DFT results

Task: estimate the transition-state theory on r2SCAN+rVV10 result for the reaction N-H* + SiCl4 → N-SiCl3* + HCl (first ligand exchange) on α-cristobalite SiO<sub>2</sub>(101) surface with 4.9 NH<sub>2</sub>/nm² (lateral cell size 1.63 nm²) (remark: this method missed its lab check on barriers; the surface is metastable, as it has a lower form).
Answer: log10 of the barrier-crossing rate in s⁻¹ per vacant site from the gas phase at 100 °C and 1 Torr 1.9, log10 of the barrier-crossing rate in s⁻¹ per vacant site from the gas phase at 200 °C and 1 Torr 1.6, log10 of the barrier-crossing rate in s⁻¹ per vacant site from the gas phase at 300 °C and 1 Torr 1.5, log10 of the barrier-crossing rate in s⁻¹ per vacant site from the gas phase at 400 °C and 1 Torr 1.4, decadic logarithm of the unimolecular rate constant (s⁻¹) for reaction of the adsorbed complex at 100 °C 9.6 and decadic logarithm of the unimolecular rate constant (s⁻¹) for reaction of the adsorbed complex at 200 °C 10.3

Q: What does transition-state theory on HSE06-D3(BJ)//r2SCAN+rVV10 with a CCSD(T) cluster correction give for the reaction SiH3Cl(g) → SiH2Cl* + H* (dissociative adsorption) at the two atoms of one dimer (bare Si and bare Si) on Si(001)-(2×1) with all other surface sites capped by H (lateral cell area of 2.36 nm²) (remark: r2SCAN+rVV10 missed its lab check on barriers)?
A: The log10 r (r in s⁻¹ per free site), from the gas phase at 1 Torr and 400 °C is 2.6, the log10 r (r in s⁻¹ per free site), from the gas phase at 1 Torr and 600 °C is 2.4, the log10 r (r in s⁻¹ per free site), from the gas phase at 1 Torr and 800 °C is 2.3, the log10 r (r in s⁻¹ per free site), from the gas phase at 1 Torr and 1000 °C is 2.3, the log k (base 10, s⁻¹) referenced to the adsorbed state, T = 400 °C is 11.1 and the log k (base 10, s⁻¹) referenced to the adsorbed state, T = 600 °C is 11.4.